β-Si3N4(0001) with 6.0 F and 6.0 NH per nm², recoil ejection of SiF from the surface, SiF launched as a whole along the outward normal, its Si having 3 bonds to surface N and lying 1.28 Å below the outermost atom, 1.50 nm² surface cell, T = 0 K by r2SCAN molecular dynamics (remark: not checked against measurements) -> estimated asymptotic outward kinetic energy of SiF(NH) for an initial recoil energy of 21.86 eV 0.67 eV, estimated asymptotic outward kinetic energy of SiF for an initial recoil energy of 23.5 eV 3.33 eV
bare Ru(0001), reaction HfCpCl3 → C5H4Cl3Hf* + H* (by C-H scission; HfCpCl3 = trichloro(cyclopentadienyl)hafnium) at a full inhibitor layer of butanethiol (bound by BuSH → C4H9S* + ½ H2; 5.7 per nm²), 1.57 nm² cell, gas at 10 Pa by transition-state theory on r2SCAN+rVV10 (remark: not checked against measurements; from a constrained structure, not a true saddle; the inhibitors move aside, over an unknown barrier; with estimated vibrations) -> log10 of the frequency factor for reaction of the adsorbed molecule in s⁻¹ at 250 °C 12.0, log10 of the first-order rate constant for reaction of the adsorbed species, in s⁻¹, at 250 °C -37.6
gaseous GaCl3(CO)⁺, doublet, cation of: carbonyltrichlorogallium by ωB97X-D3(BJ) -> highest Hirshfeld spin population among the chlorine atoms 0.50, integrated spin density on the CO ligand (Hirshfeld partitioning) 0.00
adlayer of tmeda on Co/Si-terminated CoSi(100), 1.56 nm² cell, tmeda: tetramethylethylenediamine by rev-vdW-DF2 -> φ (coverage 0.6 nm⁻²) 3.61 eV, average net Bader charge on each adsorbate at 0.6 nm^-2 0.13 e, φ (coverage 1.3 nm⁻²) 2.79 eV, average net Bader charge on each adsorbate at 1.3 nm^-2 0.03 e, φ (coverage 2.6 nm⁻²) 2.88 eV, average net Bader charge on each adsorbate at 2.6 nm^-2 0.01 e